When K4Pa3NpN8 (R-3m) is calculated with r²SCAN, the average volume of potassium atoms by Bader partitioning is 20.0 Å3, the average volume of protactinium atoms by Bader partitioning is 17.6 Å3, the average volume of neptunium atoms by Bader partitioning is 17.1 Å3 and the average volume of nitrogen atoms by Bader partitioning is 16.7 Å3.
We ran r²SCAN on orthorhombic HfZr₂Ir₂CuAl₃ (Amm2) and found that its bulk modulus B is 164 GPa.
When orthorhombic Sr₃Pd₂Zn₃ (Cmcm) is calculated with r²SCAN, the formation energy is -0.48 eV/atom.
When HfZrO4 (P4/nbm) is calculated with r²SCAN, the absolute value of eQV_zz/h at the zirconium nucleus is 30.1 MHz, the Zr NQR frequency ν_NQR (highest line) is 9.03 MHz, the electric field gradient (EFG) Vzz at oxygen nuclei is -1.42 ×10²¹ V/m², the oxygen electric field gradient (EFG) asymmetry parameter is 0.45, the absolute value of eQV_zz/h at the oxygen nucleus is 0.877 MHz and the O NQR frequency ν_NQR (highest line) is 0.254 MHz.
We ran r²SCAN on tetragonal Ni₆SiS₂ (I4mm) and found that its average volume of nickel atoms by Bader partitioning is 10.3 Å3, its average volume of silicon atoms by Bader partitioning is 10.8 Å3 and its average volume of sulfur atoms by Bader partitioning is 17.4 Å3.
We ran r²SCAN on orthorhombic LaAgAl₂ (Cmcm) and found that its electric field gradient (EFG) Vzz at lanthanum nuclei is 4.25 ×10²¹ V/m², its lanthanum electric field gradient (EFG) asymmetry parameter is 0.25, its absolute value of eQV_zz/h at the lanthanum nucleus is 21.2 MHz, its La NQR frequency ν_NQR (highest line) is 4.51 MHz, its electric field gradient (EFG) Vzz at silver nuclei is -1.37 ×10²¹ V/m² and its silver electric field gradient (EFG) asymmetry parameter is 0.51.
We ran r²SCAN on Y2PtZn16 (R3m) and found that its density of states at the Fermi energy including spin-orbit interaction is 0.32 per eV per atom and its cohesive energy with SOC is 2.28 eV/atom.
When tetragonal CaPt₂Al₂ (P4/nmm) is calculated with r²SCAN, the average volume of calcium atoms by Bader partitioning is 13.3 Å3, the average volume of platinum atoms by Bader partitioning is 32.2 Å3 and the average volume of aluminum atoms by Bader partitioning is 7.3 Å3.
When Ca2NiSn3 (Fmmm) is calculated with r²SCAN, the theoretical SOC-corrected band gap is 0.00 eV.
We ran r2SCAN+rVV10 on monoclinic RbLaTiSe₄ (P2₁/m) and found that its theoretical Eg is 2.01 eV.
When monoclinic Y₃NiPt₈ (Cm) is calculated with r²SCAN, the formation energy is -0.92 eV/atom.
When orthorhombic Sc(SH)S (Cmc2₁) is calculated with r2SCAN+rVV10 shifted to the HSE06 gap, the n∞ is 2.29, the optical permittivity ε_opt is 5.22, the n at 589 nm is 2.44, the Δn(λ → ∞) is 0.203, the 589 nm birefringence is 0.303 and the lowest photon energy with direct absorption coefficient α_dir ≥ 1 μm⁻¹ is 3.04 eV.